{"formula": "rhombohedral barium titanium oxide", "sg": "R3m", "case": "+3% [0001] uniaxial strain, lateral dimensions fixed", "xc": "revPBE", "average electron effective mass [m0]": 1.33, "experiment": "unstrained BaTiO3 (phase not stated): electron mass = 10 m_e (smallest effective mass, slightly oxygen-deficient)"}